compound; space group; case; functional; remark; result
In₂ONF; Ibca; F vacancy (VF); a hydrogen-like model (on r2SCAN+rVV10's band mass); a hydrogen-like estimate; "depth of the defect donor level below the conduction band edge (DD-RSH-CAM functional) 0.02 eV; depth of the deepest F vacancy level from the nearest band edge (DD-RSH-CAM) 0.02 eV"
Zn₂GaTaN₄; Pbca; C substituting for N (CN); the study of a defect in DD-RSH-CAM (on r2SCAN's structures); -; "depth of the defect donor level below the conduction band edge (DD-RSH-CAM functional) 3.34 eV; defect acceptor level above the VBM (DD-RSH-CAM) 1.21 eV; DD-RSH-CAM depth of the defect's deepest level from the nearer band edge 1.21 eV"
MgBeSe₂; I4̄2d; As substituting for Se (AsSe); the study of a defect in DD-RSH-CAM (with r2SCAN's lattice and size correction); -; "depth of the defect donor level below the conduction band edge (DD-RSH-CAM functional) 2.91 eV; defect acceptor level above the VBM (DD-RSH-CAM) 1.81 eV; DD-RSH-CAM depth of the defect's deepest level from the nearer band edge 1.81 eV"
Li₂AgAsS₄; I4̄; S vacancy (VS); the study of a defect in DD-RSH-CAM (with r2SCAN+rVV10's lattice and size correction); -; "depth of the defect donor level below the conduction band edge (DD-RSH-CAM functional) 2.65 eV; depth of the deepest anion vacancy level from the nearest band edge (DD-RSH-CAM) 0.97 eV"
(COS)(CO₂)₇; R3; N substituting for O (NO); the study of a defect in DD-RSH-CAM (in r2SCAN+rVV10's lattice); -; "depth of the defect donor level below the conduction band edge (DD-RSH-CAM functional) 6.62 eV; defect acceptor level above the VBM (DD-RSH-CAM) 4.80 eV; DD-RSH-CAM depth of the defect's deepest level from the nearer band edge 4.80 eV"
ZnIn3Al3SnN8; P1; N vacancy; a hydrogen-like model (on r2SCAN+rVV10's band mass); a hydrogen-like estimate; depth of the defect donor level below the conduction band edge (DD-RSH-CAM functional) 0.02 eV
LaScS3; Pnma; Mg on Sc's site; the study of a defect in DD-RSH-CAM (with r2SCAN's lattice and size correction); -; "depth of the defect donor level below the conduction band edge (DD-RSH-CAM functional) 2.78 eV; defect acceptor level above the VBM (DD-RSH-CAM) 0.45 eV; DD-RSH-CAM depth of the defect's deepest level from the nearer band edge 0.45 eV"
Ge₃I₄Br₂; Fdd2; Te substituting for I (TeI); the study of a defect in DD-RSH-CAM (with r2SCAN+rVV10's lattice and size correction); -; "depth of the defect donor level below the conduction band edge (DD-RSH-CAM functional) 2.41 eV; defect acceptor level above the VBM (DD-RSH-CAM) 0.64 eV; DD-RSH-CAM depth of the defect's deepest level from the nearer band edge 0.64 eV"
LiBaAgSnS₄; I4̄; S vacancy (VS); the study of a defect in DD-RSH-CAM (with r2SCAN+rVV10's lattice and size correction); -; "depth of the defect donor level below the conduction band edge (DD-RSH-CAM functional) 2.46 eV; depth of the deepest anion vacancy level from the nearest band edge (DD-RSH-CAM) 0.84 eV"
Be2Sn3Se3S3Cl4; P2/m; Se vacancy; the study of a defect in DD-RSH-CAM (with r2SCAN+rVV10's lattice and size correction); -; "depth of the defect donor level below the conduction band edge (DD-RSH-CAM functional) 0.96 eV; DD-RSH-CAM depth of the defect's deepest level from the nearer band edge 0.97 eV"
Li4CdIn2GeTe2S6; P2; S vacancy; the study of a defect in DD-RSH-CAM (with r2SCAN's lattice and size correction); -; "depth of the defect donor level below the conduction band edge (DD-RSH-CAM functional) 1.66 eV; DD-RSH-CAM depth of the defect's deepest level from the nearer band edge 1.17 eV"
CuMgBeInTe₄; I4̄; H at an interstitial site (Hᵢ); the study of a defect in DD-RSH-CAM (with r2SCAN+rVV10's lattice and size correction); -; "depth of the defect donor level below the conduction band edge (DD-RSH-CAM functional) 1.37 eV; defect acceptor level above the VBM (DD-RSH-CAM) 1.04 eV; DD-RSH-CAM depth of the defect's deepest level from the nearer band edge 1.04 eV; ΔE_form(H_i, q = +1, EF = E_VBM) from DD-RSH-CAM with a H₂(g) reservoir 1.00 eV"
Li₃Al₃Sb₂Te₂Br₂; P4̄m2; Br vacancy (VBr); a hydrogen-like model (on r2SCAN+rVV10's band mass); a hydrogen-like estimate; "depth of the defect donor level below the conduction band edge (DD-RSH-CAM functional) 0.09 eV; depth of the deepest anion vacancy level from the nearest band edge (DD-RSH-CAM) 0.09 eV"
HgZn4Te5; I-4; interstitial H; the study of a defect in DD-RSH-CAM (with r2SCAN's lattice and size correction); -; "depth of the defect donor level below the conduction band edge (DD-RSH-CAM functional) 0.79 eV; defect acceptor level above the VBM (DD-RSH-CAM) 1.33 eV; DD-RSH-CAM depth of the defect's deepest level from the nearer band edge 0.79 eV; ΔE_form(H_i, q = +1, EF = E_VBM) from DD-RSH-CAM with a H₂(g) reservoir 1.01 eV"
Li₄MgIn₂GeTe₂S₆; P2; S vacancy (VS); the study of a defect in DD-RSH-CAM (with r2SCAN+rVV10's lattice and size correction); -; "depth of the defect donor level below the conduction band edge (DD-RSH-CAM functional) 1.78 eV; depth of the deepest anion vacancy level from the nearest band edge (DD-RSH-CAM) 1.06 eV"
Zn2Al2Se5; Cmc21; As on Se's site; the study of a defect in DD-RSH-CAM (with r2SCAN's lattice and size correction); -; "depth of the defect donor level below the conduction band edge (DD-RSH-CAM functional) 2.64 eV; defect acceptor level above the VBM (DD-RSH-CAM) 0.68 eV; DD-RSH-CAM depth of the defect's deepest level from the nearer band edge 0.68 eV"
BaTm₂O₄; Cmcm; H at an interstitial site (Hᵢ); the study of a defect in DD-RSH-CAM (with r2SCAN's lattice and size correction); 4f levels left out; "depth of the defect donor level below the conduction band edge (DD-RSH-CAM functional) 0.94 eV; defect acceptor level above the VBM (DD-RSH-CAM) 4.83 eV; DD-RSH-CAM depth of the defect's deepest level from the nearer band edge 0.94 eV; ΔE_form(H_i, q = +1, EF = E_VBM) from DD-RSH-CAM with a H₂(g) reservoir -3.57 eV"
YZnAsO; R-3m; interstitial H; the study of a defect in DD-RSH-CAM (with r2SCAN's lattice and size correction); -; "depth of the defect donor level below the conduction band edge (DD-RSH-CAM functional) 1.52 eV; defect acceptor level above the VBM (DD-RSH-CAM) 0.05 eV; DD-RSH-CAM depth of the defect's deepest level from the nearer band edge 0.05 eV; ΔE_form(H_i, q = +1, EF = E_VBM) from DD-RSH-CAM with a H₂(g) reservoir 1.22 eV"
CaHgO2; R-3m; Na on Ca's site; the study of a defect in DD-RSH-CAM (with r2SCAN's lattice and size correction); -; "depth of the defect donor level below the conduction band edge (DD-RSH-CAM functional) 4.01 eV; defect acceptor level above the VBM (DD-RSH-CAM) 1.92 eV; DD-RSH-CAM depth of the defect's deepest level from the nearer band edge 1.92 eV"
strontium gallium tantalate; I4/m; Na substituting for Sr (NaSr); the study of a defect in DD-RSH-CAM (with r2SCAN's lattice and size correction); -; "depth of the defect donor level below the conduction band edge (DD-RSH-CAM functional) 5.51 eV; defect acceptor level above the VBM (DD-RSH-CAM) 1.56 eV; DD-RSH-CAM depth of the defect's deepest level from the nearer band edge 1.56 eV"